Crystal, Theory, Remark, WF_eff [eV]
AgBa on amorphous Al2O3, DFT-r2SCAN, a learned potential made the glass; this method failed a lab check: effective work function on HfO₂, 3.22
Sc3Ca gate electrode on amorphous HfO2, DFT-r2SCAN, a learned potential made the glass; this method failed a lab check: effective work function on HfO₂, 3.33